DFT results

We ran TASK on gadolinium at the indium position (4-fold site) in InTe in I4/mcm (1/16 substitution) and found that its net μ_spin per cell is 7.058 μ_B and its maximum local spin moment is 6.811 μ_B.
We ran BEEF-vdW on gold at the manganese position in MnCdBr4 in R-3m (1/4 substitution) and found that its net μ_spin per cell is 16 μ_B and its maximum local spin moment is 4.483 μ_B.
We ran DFT-PBEsol on yttrium at the magnesium position in geikielite (TiMgO3) (1/8 substitution) and found that its net μ_spin per cell is 1 μ_B and its maximum local spin moment is 0.239 μ_B.
We ran r2SCAN+D3(BJ) on a neutral magnesium vacancy defect (site 1 of 2) in ZnSn3Mg2O6 in Pm (24-atom supercell) (remark: doubtful: the moment doesn't fit the electron count, so bands are partly filled on this k-mesh) and found that its net μ_spin per cell is 1.25 μ_B and its maximum local spin moment is 0.175 μ_B.
When indium at the niobium position in ilmenite NbLiO3 (1/8 substitution) is calculated with DFT (r2SCAN), the net μ_spin per cell is 2 μ_B and the maximum local spin moment is 0.483 μ_B.
When tin at the cadmium position in CdSiP2 chalcopyrite (1/8 substitution) is calculated with vdW-DF-cx, the net μ_spin per cell is 0.007 μ_B and the maximum local spin moment is 0.001 μ_B.
When Np2Na6O7N in Cmmm (near configuration) is calculated with DFT (r2SCAN), the net μ_spin per cell is 6 μ_B and the maximum local spin moment is 2.195 μ_B.
We ran r2SCAN+rVV10 on nickel at the gallium position (3-fold site) in Ga3Fe in P4_2/mnm (1/24 substitution) (remark: doubtful) and found that its net μ_spin per cell is 5 μ_B and its maximum local spin moment is 1.810 μ_B.